DFT results

According to r²SCAN, Sr₃Nb₅O₁₅ [C2/m] has a net moment of 0.00 μB/atom.
At the r²SCAN+rVV10 level, Ba₂Ti₅O₉ [P4/mmm] shows an energy of formation of -3.21 eV/atom.
According to r²SCAN, Sc₆Ni₂Pd [Immm] has a shear modulus of 27 GPa and a Young's modulus of 74 GPa.
At the r²SCAN level, the (110) facet of Na₆CdI₈ [Fm-3m] shows a surface energy of 0.18 J/m2.